Calculated properties

| Formula | System | Theory | Remark | Reaction energy per additional molecule as coverage goes from 3.58 to 4.09 nm⁻² (negative if favourable) [eV] | Reaction energy per additional molecule as coverage goes from 4.09 to 4.77 nm⁻² (negative if favourable) [eV] |
|---|---|---|---|---|---|
| bare Mo(110) | ordered monolayer of the thiol C2H6S (R-SH → RS* + ½ H2, R = ethyl) | rev-vdW-DF2 | not checked against measurements; a small difference, which magnifies errors | -2.2 | -2.3 |